Simulation summary

Within r²SCAN, Cs2LaKI6 (space group No. 146) (remark: doubtful: two programs disagree under PBEsol) is found to have a length of lattice vector c of 21.55 Å.

ordered Mo3Ge0.5Si0.5 (space group No. 200) was studied in r²SCAN, where its ΔE_f equals -0.24 eV atom⁻¹.

Within r²SCAN, lithium tetraselenophosphate (space group No. 31) (at 3 gigapascals) is found to have a frequency of the lowest Γ-point optical mode (negative values denote imaginary frequencies) of 36.18 1/cm, an average electronic part of the relative permittivity of 4.842 and a n_∞ (orientational average) of 2.200.

Within PET-OMAD-S (machine-learned potential), Al4NAs3 (space group No. 38) is found to have a V/N of 19.2 Å^3/atom.

Sn3SSe2 (space group C2/c) was studied in PET-OMAD-S (machine-learned potential) (remark: without LO-TO splitting), where its maximum zone-center phonon frequency (no LO-TO splitting) equals 166 1/cm.

Sc2Se2Te (space group No. 71) ((100) biaxial strain, ε = +1.5%) was studied in AM05, where its V/N equals 26.8 Å^3/atom.

Within r²SCAN, zinc-blende cadmium oxide (at 3 gigapascals) (remark: doubtful: the gap is so narrow that the bands may be crossed or inverted) is found to have a theoretical minimum direct energy gap of 0.034 eV. Experimentally, CdO (Fm-3m) has a smallest direct gap of 2.22 eV (polycrystal, optical, degenerate n-type, annealed at 800 C, Burstein shifted, photocurrent spectroscopy).

HgCs2Br3Cl (space group No. 8) was studied in r²SCAN, where its ΔE_f equals -1.55 eV atom⁻¹.

AlB3N4 (space group P-4m2) was studied in HSE06, where its ΔE_f equals -1.10 eV atom⁻¹.

Hg6S2Te3Se (space group No. 1) was studied in SevenNet-l3i5+D3(BJ) (machine-learned potential), where its ΔE_f equals -0.14 eV atom⁻¹.

Within LDA, PtIrSr2N2 (space group No. 47) is found to have a near-Fermi-level density of states (DOS, window half-width ≈ 0.4 eV) of 0.296 states/eV per atom.

AlGaCaS4 (space group No. 63) was studied in r²SCAN, where its V/N equals 22.8 Å^3/atom.